Simulation summary

Task: estimate the HSE06 result for the zirconium–nitrogen complex (Zr_Hf–N_i) in monoclinic HfO2 (charge 0, spin 1/2, about C1 symmetry, nucleus: O with 3 Hf at 2.15 to 2.24 Å and 1 Zr at 2.27 Å, 2.76 Å from the atom with the most spin) (remark: this charge is never the stable one).
Answer: ¹⁷O HFC principal value Aii (lowest in magnitude) -9.42 MHz, intermediate-magnitude principal value of the ¹⁷O hyperfine tensor -9.47 MHz, ¹⁷O principal hyperfine coupling constant (largest in magnitude) -24.3 MHz and core correction A1c to the ¹⁷O Fermi-contact hyperfine coupling 3.79 MHz

Task: estimate the HSE06 result for the gallium–oxygen complex (Ga_Al–O_i) in corundum (Al2O3) (charge +1, spin 1/2, about C1 symmetry, nucleus: O with 1 O at 1.32 Å and 2 Al at 1.88 to 2.03 Å, 1.32 Å from the atom with the most spin).
Answer: ¹⁷O HFC principal value Aii (lowest in magnitude) 25.1 MHz, intermediate-magnitude principal value of the ¹⁷O hyperfine tensor 28.2 MHz, ¹⁷O principal hyperfine coupling constant (largest in magnitude) -131 MHz and core correction A1c to the ¹⁷O Fermi-contact hyperfine coupling 41.4 MHz